{"formula": "Cu15Zn20FeS36", "sg": "P3m1", "xc": "r²SCAN", "formation energy [eV per atom]": -0.7}
{"formula": "Ca3InO4", "sg": "#221", "xc": "GGA-PBEsol", "bulk modulus [GPa]": 117}
{"formula": "AcAlO3", "sg": "#221", "case": "temperature: 300", "xc": "r²SCAN", "lattice thermal conductivity in its best direction at 300 K by the Boltzmann equation in r2SCAN [W/(m K)]": 15.80, "mean lattice thermal conductivity with one isotope of each element at 300 K by the Boltzmann equation in r2SCAN [W/(m K)]": 15.82, "share of the heat-carrying phonons' scattering that is by four-phonon collisions at 300 K by the Boltzmann equation in r2SCAN [%]": 4.9, "free path beyond which half of the heat is carried at 300 K by the Boltzmann equation in r2SCAN [nm]": 24.7, "lattice thermal conductivity along a at 300 K by the Boltzmann equation in r2SCAN [W/(m K)]": 15.80, "lattice thermal conductivity along b at 300 K by the Boltzmann equation in r2SCAN [W/(m K)]": 15.80}
{"formula": "C7N", "sg": "#160", "xc": "r²SCAN", "formation energy [eV per atom]": 0.1}
{"formula": "TlNbO2Br2", "sg": "#38", "xc": "r²SCAN+rVV10", "density [g/cm³]": 5.87, "energy above competing phases [meV/atom]": 74, "cohesive energy [eV/atom]": 4.79}
{"formula": "LiGaGe2Si5As2", "sg": "#1", "xc": "r²SCAN+rVV10", "formation energy [eV per atom]": -0.2}
{"formula": "Pd3SnO8", "sg": "#10", "xc": "r²SCAN", "shear modulus [GPa]": 39, "Young's modulus [GPa]": 100}
{"formula": "NaPrS2", "sg": "#123", "xc": "r²SCAN+rVV10", "shear modulus [GPa]": 40, "Young's modulus [GPa]": 99}
{"formula": "Rb6BaSnNb6O21", "sg": "R3", "xc": "PBEsol, for one domain at 0 K", "size of the longitudinal piezoelectric coefficient d along c [pC/N]": 10.6}
{"formula": "ScNi2B2C", "sg": "#139", "case": "spin-orbit: if heavy", "xc": "linear response in r²SCAN", "electron-phonon coupling λ": 1.30}
{"formula": "MgCdInAsSe2", "sg": "#156", "xc": "r²SCAN", "density [g/cm³]": 4.80, "cohesive energy [eV/atom]": 3.04}
{"formula": "LaPt3B", "sg": "#99", "xc": "r²SCAN", "phonon-limited resistivity at 300 K along the best direction in r2SCAN [μΩ cm]": 8.50, "ratio of the highest to the lowest resistivity by direction in r2SCAN": 1.02, "phonon-limited resistivity at 77 K by Ziman's formula in r2SCAN [μΩ cm]": 1.46, "rise of the phonon-limited resistivity with temperature at 300 K in r2SCAN [% per K]": 0.381, "Drude lifetime of the electrons at 300 K [fs]": 44.1, "plasma energy in r2SCAN [eV]": 3.60}